First-principles data

Crystal, Space group, Theory, Remark, Energy relative to the composition-weighted average of V3Cr and Nb3Cr in their Immm forms [meV per atom]
monoclinic Nb-V-Cr compound Nb2VCr, #5, RPA@r²SCAN, doubtful: it includes the strain energy of another functional's geometry, 30.08